{"formula": "hexagonal NbB2", "sg": "P6/mmm", "case": "fluorine trapped by the boron vacancy, F coordinated by 1 B", "xc": "r2SCAN", "remark": "not checked against measurements; the real crystal is probably full of vacancies, unlike this ideal one", "vacancy trapping energy of interstitial fluorine neglecting zero-point energy (positive when trapping is favorable) [eV]": 2.23, "ZPE-corrected binding energy of interstitial fluorine to the vacancy (positive for attraction) [eV]": 2.24}
{"formula": "V", "sg": "Im-3m", "case": "F trapped at a vacancy, F next to 5 V", "xc": "r2SCAN", "remark": "not checked against measurements; run without spin, though r2SCAN would give the crystal moments", "vacancy trapping energy of interstitial fluorine neglecting zero-point energy (positive when trapping is favorable) [eV]": 1.28, "ZPE-corrected binding energy of interstitial fluorine to the vacancy (positive for attraction) [eV]": 1.29}
{"formula": "cubic NiSi2", "sg": "Fm-3m", "case": "fluorine trapped by the nickel vacancy, F-Si coordination number 2, one Si leaves its site to form the antisite Si_Ni", "xc": "PBEsol on rescaled r2SCAN geometries", "remark": "not checked against measurements", "vacancy trapping energy of interstitial fluorine neglecting zero-point energy (positive when trapping is favorable) [eV]": 0.38, "zero-point-corrected vacancy binding energy E_bind of interstitial F (ZPE from r2SCAN, positive when binding is favorable) [eV]": 0.36}